Compound; Symmetry; Functional; Remark; net spin moment [Bohr magnetons per atom]
monoclinic NaFeGe2O6; C2/c; PBEsol+U; not the ground state; 0.5